Formula  System  Theory  Remark  Result
a free-standing (-101) film of 8 cation layers cut from monoclinic (P21/c) ZrO2  with 3 × (O added as a peroxide) on each face per 35 Å² cell  r2SCAN+rVV10  not checked against measurements; the k-mesh can miss a band edge  ionisation energy (mean of both faces) 7.37 eV; electron affinity (mean of both faces) 4.15 eV; computed band gap (counting any surface states) 3.22 eV
isolated slab with 6 metal-atom layers built from bulk ferroelectric Pca21 HfO2 in the (001) orientation  bulk polarization along c, 1×2 supercell, OH⁻ on the positive termination and H⁺ on the negative one, each at a coverage of 1 per 52 Å² cell  r2SCAN+rVV10  not checked against measurements; sensitive to the arrangement of H; the k-mesh can miss a band edge  ionisation energy (polarization's positive face) 8.05 eV; ionisation energy (polarization's negative face) 7.29 eV; electron affinity (polarization's positive face) 3.75 eV; electron affinity (polarization's negative face) 2.99 eV; computed band gap (counting any surface states) 4.30 eV
slab model of the monoclinic Hf0.5Zr0.5O2 (-111) surface (P21/c, free-standing, 5 cation layers)  alternating Hf/Zr planes, under +1.5% in-plane biaxial strain, no adsorbates  r2SCAN+rVV10  the same calculation in HSE06 missed its lab check; the k-mesh can miss a band edge  ionisation energy (from the bulk band edge, mean of both faces) 7.11 eV